MACE-MPA-0 (machine-learned potential) predicts that a Cd substitutional on Cu in MgHfNiCu (F-43m) (site fraction 1/8) has a substitution energy of 0.68 eV. HSE06 predicts that Na3HoCl6 (P21/c) has a maximum spin magnetic moment on a single atom of 3.980 Bohr magnetons. HSE06 gives MgLa2Cu3Zn4 (P-4m2) a density of states within about 0.4 eV of the Fermi energy of 0.616 states/eV per atom. r2SCAN gives neutral interstitial Ca in CaAg<sub>8</sub>Zn<sub>4</sub> (C2/m) (26-atom simulation cell) a displacement d<sub>max</sub> of the most displaced host atom of 2.523 Å. SevenNet-l3i5 (machine-learned potential) gives a neutral K vacancy in K2ThF6 (P-62m) (27-atom cell, from the pure elements) an E<sub>f</sub> of 5.82 eV. rMS-RPBEl gives the (010) surface of InAl4PAs4 (Cm) (6.1 Å film) an E<sub>vac</sub> − E<sub>VBM</sub> of 5.36 eV. r2SCAN gives CdZnO<sub>2</sub> (Pna2<sub>1</sub>) a calculated band gap of 0.48 eV. PBEsol gives the Sc<sub>2</sub>Pt<sub>4</sub>AlGe (010) surface (Amm2) (thickness t = 5.3 Å) a density of states within about 0.2 eV of the Fermi energy of 0.571 states/eV per atom. HSEsol gives the (111) surface of RhNi3 (Pm-3m) (8.2 Å film) (remark: doubtful) a density of states within about 0.2 eV of the Fermi energy of 0.281 states/eV per atom. PBEsol predicts that Ce4Cu4O4TeS3 (I4mm) has a volume per atom of 16.2 Å^3/atom. r2SCAN gives GdV<sub>6</sub>Sn<sub>6</sub> (P6/mmm) a density of states within about 0.4 eV of the Fermi energy of 0.568 states/eV per atom, a spin polarization near the Fermi level of -4.69 % and a maximum spin magnetic moment on a single atom of 7.170 Bohr magnetons. PBEsol predicts that the (10-10) surface of SrMgAu2Ga2 (P-3m1) (3.9 Å film) has a work function Φ of 3.80 eV. r2SCAN predicts that the Co<sub>3</sub>Ga<sub>2</sub>Al (110) surface (P4/mmm) (thickness t = 4.0 Å) has a magnetization M of 0.69 μB/atom. HSE06 gives a neutral H interstitial in ZrRh8Sb2 (Immm) (33-atom cell, from the pure elements) (remark: doubtful: it includes the strain energy of another functional's geometry) an E<sub>f</sub> of -0.48 eV. HSE12 predicts that the Sc<sub>6</sub>Sn<sub>2</sub>N (111) surface (Fm-3m) (thickness t = 5.1 Å) (remark: doubtful: it includes the strain energy of another functional's geometry) has a surface energy σ of 1.09 J m⁻². r2SCAN+D3(BJ)-ATM+SOC predicts that the Ca<sub>2</sub>AuGa (110) surface (Amm2) (thickness t = 9.1 Å) (remark: doubtful: it includes the strain energy of another functional's geometry) has a surface energy σ of 0.84 J m⁻².